Calculated properties

Rh7Pd6 in R-3m by r²SCAN+DMFT at 600 K with a fixed double counting, paramagnetic, with an assumed rate for phonons (remark: with mostly assumed scattering) → Seebeck coefficient at 600 K by DMFT -15.8 μV/K
CsCuMgS2 (cesium copper magnesium sulfide) in I-4m2, bands: r2scan, direction: fastest, kelvin: 300, field: 100, length: 50 by Monte Carlo on r²SCAN's valleys → maximum drift velocity of electrons 1.07 10⁷ cm/s, field at which electrons reach 90% of their maximum velocity 100 kV/cm, field at the electrons' peak velocity 150 kV/cm, fall of the electrons' velocity between the field of its maximum and twice that field 24 %, drift velocity of electrons at 100 kV/cm 0.94 10⁷ cm/s, mean energy of electrons at 100 kV/cm 0.130 eV
ScZrOsIr in F-43m by r2SCAN → energy of formation -0.84 eV per atom
Sb2TeSe2 in R3m by r²SCAN+rVV10 → energy of formation -0.23 eV per atom
Mg3ZnO4 (magnesium zinc oxide) in Cm by r²SCAN, of the electrons alone, at long wavelengths → birefringence 0.023, refractive index 1.757
Ba2Sn3O8 (barium tin oxide) in C2/m by HSE06 → theoretical band gap 3.91 eV
Dy2(CN2)3 in C2/m by r²SCAN+rVV10 → volume 12.5 Å³ per atom
Sr2PtZn3 in Cm by r2SCAN → density 6.63 g/cm³, energy above competing phases 25 meV/atom, cohesive energy 2.77 eV/atom, states at Fermi level 0.57 per eV per atom
GaSiAs in Imm2 by r²SCAN+rVV10 → bulk modulus 80 GPa
Ti-Cu-Zn compound TiCu3Zn in Cmcm, (151) face by r2SCAN → work function 4.33 eV
chalcopyrite copper indium ditelluride by r2SCAN → energy of formation -0.37 eV per atom [measured: formation enthalpy -107.1 kJ/mol, or -0.2775 eV/atom]
CoGeS in P2_1/c by r2SCAN → bulk modulus 139 GPa